Simulation summary

monoclinic TaCaBa2O6 (space group No. 12) / GGA-PBEsol / minimum atomic pair distance r_min: 1.985 Å
monoclinic In2ZnAg2S5 (space group No. 8) / r²SCAN / minimum atomic pair distance r_min: 2.281 Å
monoclinic BeCs2O2 (space group No. 12) / HSE / minimum atomic pair distance r_min: 1.503 Å
monoclinic Cr2ScTe4 (space group No. 12) / GGA-PBEsol / minimum atomic pair distance r_min: 2.681 Å